{"formula": "OH-terminated α-cristobalite SiO₂(101) bearing 4.9 single Si–OH groups per square nanometer", "case": "C atom (in a molecule with no bond to the surface; bonded to 3 H and C; one of 2 alike) of intact adsorbed acetone, surface concentration Γ = 0.61 nm⁻²", "xc": "HSE06 ΔSCF on r2SCAN+rVV10 geometries", "remark": "not checked against measurements", "core-level C 1s binding-energy shift (relative to C bonded to 3 H and C in gaseous acetone) [eV]": 0.04}
{"formula": "Ru(0001), with a quarter layer of O in hcp hollows (2×2)", "case": "C atom (bonded to H, 2 C and Mg; one of 5 alike) of intact adsorbed MgCp2, coverage 0.99 per nm²", "xc": "r2SCAN ΔSCF on r2SCAN+rVV10 geometries", "remark": "not checked against measurements; partly dissociated, with a bond stretched by over 18%", "core-level C 1s binding-energy shift (relative to C bonded to H, 2 C and Mg in gaseous MgCp2, after adding the adsorbate-free surface's work function) [eV]": -0.60, "initial-state part of the C 1s shift (relative to C bonded to H, 2 C and Mg in gaseous MgCp2, after adding the adsorbate-free surface's work function) [eV]": 1.29, "final-state (screening) part of the C 1s shift (relative to C bonded to H, 2 C and Mg in gaseous MgCp2, after adding the adsorbate-free surface's work function) [eV]": -1.89}
{"formula": "monoclinic HfO₂(1̄11) hydroxylated to 2.3 bridged and 2.3 terminal OH groups/nm²", "case": "C atom (bonded to 3 H and N; one of 2 alike) of intact adsorbed 1,3-dimethylimidazol-2-ylidene, surface concentration Γ = 0.76 nm⁻²", "xc": "HSE06 ΔSCF on r2SCAN+rVV10 geometries", "remark": "not checked against measurements", "core-level C 1s binding-energy shift (relative to C bonded to 3 H and N in gaseous IMe) [eV]": -0.26}
{"formula": "clean Mo(110) surface", "case": "C atom (bonded to O and Ru, and to 3 Mo of the surface; one of 3 alike) of intact adsorbed tricarbonyl(1,3-cyclohexadiene)ruthenium, surface concentration Γ = 0.89 nm⁻²", "xc": "r2SCAN ΔSCF on r2SCAN+rVV10 geometries", "remark": "not checked against measurements", "core-level C 1s binding-energy shift (relative to C bonded to O and Ru in gaseous Ru(chd)(CO)3, after adding the adsorbate-free surface's work function) [eV]": -3.67, "initial-state part of the C 1s shift (relative to C bonded to O and Ru in gaseous Ru(chd)(CO)3, after adding the adsorbate-free surface's work function) [eV]": -0.19, "final-state (screening) part of the C 1s shift (relative to C bonded to O and Ru in gaseous Ru(chd)(CO)3, after adding the adsorbate-free surface's work function) [eV]": -3.48}
{"formula": "hydroxylated α-Al₂O₃(0001) termination with 15.3 μ-OH/nm²", "case": "C atom (in C8H10O2Ru; bonded to 3 H and C; one of 2 alike) of the adsorbed product of the step Ru(dmbd)(CO)3 → Ru(dmbd)(CO)2* + CO (dmbd = 2,3-dimethylbutadiene), surface concentration Γ = 0.73 nm⁻²", "xc": "HSE06 ΔSCF on r2SCAN+rVV10 geometries", "remark": "not checked against measurements; the product may have lower forms", "core-level C 1s binding-energy shift (relative to C bonded to 3 H and C in gaseous Ru(dmbd)(CO)3) [eV]": -1.05}